compound; system; method; remark; result
clean (100) surface of TiN; reaction LaCp3 → La(C5H5)2* + C5H5* (LaCp3 = tris(cyclopentadienyl)lanthanum), 1.16 nm² cell; RPBE//r2SCAN+rVV10; "not checked against measurements; the path was followed in a higher electronic state"; ΔE, separated reactants → adsorbed products 1.65 eV
amorphous HfO2 with 6.7 OH per nm²; "reaction O-[C4H12NSi]* + HfCp(OMe)3 → O-Hf(C5H5)(OMe)2* + [C4H12NSi]OMe (HfCp(OMe)3 = (cyclopentadienyl)trimethoxohafnium) at a full inhibitor layer of bis(dimethylamino)dimethylsilane (bound by SiMe2(NMe2)2 + H* → SiC4H12N* + C2H7N; 1.7 per nm²), 1.19 nm² cell, gas at 10 Pa"; transition-state theory on HSE06-D3(BJ)//r2SCAN+rVV10; "not checked against measurements; a higher saddle may lie on the way; no saddle was found; one patch of a glass that a learned potential made; the products lie above the transition state; with estimated vibrations"; "log10 of the net rate per site in s⁻¹ at 150 °C, for this reaction in the absence of competing ones -6.1; log10 of the net rate per site in s⁻¹ at 250 °C, for this reaction in the absence of competing ones -6.1; log10 of the net rate per site in s⁻¹ at 350 °C, for this reaction in the absence of competing ones -6.0"
(110)-oriented W with a (2×1) superstructure of O in threefold hollows (one O per two surface W atoms); "reaction Hf(NMe2)4 → C8H23HfN4* + H* (by C-H scission, on the surface's metal atoms; Hf(NMe2)4 = tetrakis(dimethylamido)hafnium) at a full inhibitor layer of aniline (bound by aniline → C6H6N* + ½ H2; 3.5 per nm²), 1.70 nm² cell"; r2SCAN+rVV10; not checked against measurements; "transition-state energy referenced to the reactants at infinite separation 1.04 eV; activation barrier from the adsorbed state 1.71 eV; change in transition-state energy on inhibition, inhibited minus uninhibited, most favourable site on each surface 3.44 eV"
OH-terminated amorphous SiO₂ (4.1 OH nm⁻²); "reaction [C6H5O3P]H* + MoO2Cl2 → [C6H5O3P]MoO2Cl* + HCl at a full inhibitor layer of phenylphosphonic acid (bound by PhPO3H2 + OH* → PC6H6O3* + H2O; 3.4 per nm²), 1.45 nm² cell"; HSE06-D3(BJ)//r2SCAN+rVV10; "not checked against measurements; one patch of a glass that a learned potential made; the slab has a lower form"; "transition-state energy referenced to the reactants at infinite separation 0.05 eV; activation barrier from the adsorbed state 1.27 eV; overall reaction energy, separated reactants to separated products -0.39 eV"
hydroxylated (1̄11) surface of monoclinic ZrO₂, with 4.5 bridging OH groups per nm²; "tetrakis(dimethylamido)zirconium adsorbed on a full inhibitor layer of aniline (bound by aniline + OH* → C6H6N* + H2O; 2.3 per nm²), less one molecule per cell,, 1.33 nm² cell"; r2SCAN+rVV10; not checked against measurements; adsorption energy for molecular (undissociated) adsorption, negative if favourable -2.15 eV
Mo(110), with half a layer of O in threefold hollows (2×1); "reaction Ru(EtCp)2 → C14H17Ru* + H* (by C-H scission, on the surface's metal atoms; Ru(EtCp)2 = bis(ethylcyclopentadienyl)ruthenium) at a full inhibitor layer of aniline (bound by aniline → C6H6N* + ½ H2; 3.9 per nm²), less one molecule per cell,, 1.82 nm² cell"; rev-vdW-DF2//r2SCAN+rVV10; not checked against measurements; "transition-state energy referenced to the reactants at infinite separation 0.88 eV; activation barrier from the adsorbed state 1.49 eV; change in transition-state energy on inhibition, inhibited minus uninhibited, most favourable site on each surface 1.10 eV; ΔE, separated reactants → adsorbed products 0.15 eV"
bare Ru(0001); "reaction Hf(NMe2)4 → C8H23HfN4* + H* (by C-H scission; Hf(NMe2)4 = tetrakis(dimethylamido)hafnium) at a full inhibitor layer of 1-hexene (bound by BuCHCH2 → C6H11* + ½ H2; 4.4 per nm²), less one molecule per cell,, 1.57 nm² cell, gas at 10 Pa"; transition-state theory on rev-vdW-DF2//r2SCAN+rVV10; "not checked against measurements; with estimated vibrations"; "activation energy for reaction out of the adsorbed state from the Arrhenius equation at 250 °C 1.14 eV; log10[k(250 °C)/s⁻¹] for the adsorbed precursor state reacting -2.3; log10 k_r (reverse reaction, k_r in s⁻¹) at 250 °C 7.5; log10 of the reaction probability per impingement at T = 250 °C -14.2"
amorphous Al2O3 with 7.2 OH per nm²; reaction Ru(cymene)(chd) → Ru(cymene)* + chd (Ru(cymene)(chd) = (1,3-cyclohexadiene)(p-cymene)ruthenium), 1.11 nm² cell, gas at 10 Pa; transition-state theory on rev-vdW-DF2//r2SCAN+rVV10; "this method missed its lab check on sticking probabilities; a lower path may exist; crowded by its periodic images; includes a surface proton's move; one patch of a glass that a learned potential made; the products lie above the transition state; the saddle may be that of another motion; the slab has a lower form"; log10[k(250 °C)/s⁻¹] for the adsorbed precursor state reacting -1.3
amorphous MoO3 with 4.1 OH per nm² (a model of molybdenum's native oxide); "reaction O-[C4H12NSi]* + HfCl4 → O-HfCl3* + [C4H12NSi]Cl at a full inhibitor layer of bis(dimethylamino)dimethylsilane (bound by SiMe2(NMe2)2 + H* → SiC4H12N* + C2H7N; 2.0 per nm²), 1.46 nm² cell"; rev-vdW-DF2//r2SCAN+rVV10; "not checked against measurements; one patch of a glass that a learned potential made"; "ΔE, separated reactants → adsorbed products -0.45 eV; overall reaction energy, separated reactants to separated products 0.38 eV"
clean (111) surface of copper; "reaction [C3H7O]* + Hf(NMe2)4 → NMe2* + [C3H7O]Hf(NMe2)3 (Hf(NMe2)4 = tetrakis(dimethylamido)hafnium) at a full inhibitor layer of isopropanol (bound by iPrOH → C3H7O* + ½ H2; 3.4 per nm²), less one molecule per cell,, 1.48 nm² cell, gas at 10 Pa"; transition-state theory on r2SCAN+rVV10; "not checked against measurements; from a constrained structure, not a true saddle; the products lie above the transition state; the top may be a constrained point on the way into the layer; with estimated vibrations"; "activation energy for reaction out of the adsorbed state from the Arrhenius equation at 250 °C 0.91 eV; log10 of the attempt frequency for reaction from the adsorbed state in s⁻¹ at 250 °C 9.9; log10[k(250 °C)/s⁻¹] for the adsorbed precursor state reacting 1.1; log10 k_r (reverse reaction, k_r in s⁻¹) at 250 °C 4.4; log10 of the reaction probability per impingement at T = 250 °C -9.5"
hexagonal La₂O₃(0001) surface with a hydroxyl density of 10.0 OH/nm²; "tetrakis(dimethylamido)hafnium adsorbed on a full inhibitor layer of aniline (bound by aniline + OH* → C6H6N* + H2O; 3.3 per nm²), less one molecule per cell,, 1.20 nm² cell"; r2SCAN+rVV10; "the slab has a lower form; the surface has many forms, and lower ones may exist"; "shortest H_mol···H_surf contact 2.08 Å; z(Hf, precursor) − z(top heavy atom, undisturbed layer) 1.8 Å; total Bader charge of the adsorbed molecule 0.00 e"
GaN(0001), with OH on three in four of the top Ga atoms and H2O on the rest; reaction O-H* + MoCl5 → O-MoCl4* + HCl, 1.05 nm² cell; HSE06-D3(BJ)//r2SCAN+rVV10; "r2SCAN+rVV10 missed its lab check on barriers; a higher saddle may lie on the way; other bonds change too; the polar slab has an unscreened field; the slab has a lower form"; transition-state energy referenced to the reactants at infinite separation -0.98 eV
bare TaN(100) (cubic, distorted); "reaction Hf(OiPr)4 → C12H27HfO4* + H* (by C-H scission, on the surface's metal atoms; Hf(OiPr)4 = tetraisopropoxohafnium), 1.54 nm² cell"; rev-vdW-DF2//r2SCAN+rVV10; "r2SCAN+rVV10 missed its lab check on barriers; a structure isn't fully relaxed; its electronic state is in doubt; the ideal slab's distortion is peculiar to this cell"; "activation barrier from the adsorbed state 1.12 eV; transition-state energy referenced to the reactants at infinite separation -2.96 eV"
wurtzite CoO(0001) with 5.7 bridging OH per nm² (a model of cobalt's native oxide); "reaction O-[C6H11]* + Ru(EtCp)2 → O-Ru(EtCp)* + [C6H11]EtCp (Ru(EtCp)2 = bis(ethylcyclopentadienyl)ruthenium) at a full inhibitor layer of 3-hexyne (bound by hexyne + H* → C6H11*; 2.8 per nm²), 1.40 nm² cell, gas at 10 Pa"; transition-state theory on HSE06-D3(BJ)//r2SCAN+rVV10; "not checked against measurements; from a constrained structure, not a true saddle; the final products' energy is unknown; with estimated vibrations"; "log10 of the net rate per site in s⁻¹ at 150 °C, for this reaction in the absence of competing ones -76.0; log10 of the net rate per site in s⁻¹ at 250 °C, for this reaction in the absence of competing ones -61.7; log10 of the net rate per site in s⁻¹ at 350 °C, for this reaction in the absence of competing ones -52.0"
OH-terminated amorphous InGaZnO₄ (6.9 OH nm⁻²); reaction Hf(NEtMe)4 → Hf(NEtMe)3* + NEtMe* (Hf(NEtMe)4 = tetrakis(ethylmethylamido)hafnium), 2.33 nm² cell, gas at 10 Pa; transition-state theory on optB88-vdW//r2SCAN+rVV10; "r2SCAN+rVV10 missed its lab check on sticking probabilities; a higher saddle may lie on the way; a lower path may exist; includes a rearrangement of the surface; one patch of a glass that a learned potential made; the adsorbed molecule has a nearly broken bond; the slab has a lower form; with estimated vibrations"; log10[k(250 °C)/s⁻¹] for the adsorbed precursor state reacting 1.2